Calculations on BaAg2Te2 (barium silver telluride) (space group Pnma) with the study of doping limits (r²SCAN, against HSE06's band edges) yield an EC − EF at the n-type doping limit of 0.78 eV and a p-type pinning level E_pin − E_VBM of -0.34 eV.